Computed values

amorphous Al2O3 with 7.2 OH per nm², surface O atom (bonded to 3 Al; 3.0 Å below the adsorbate-free surface's top heavy atom) beside intact adsorbed AlMe2Cl, coverage 0.90 per nm² by r2SCAN+rVV10 (remark: one small patch, and a learned potential made the glass; the surface is metastable, as it has a lower form; a bond of the surface opens) -> shortest bond length O-Al 1.75 Å, longest bond length O-Al 1.88 Å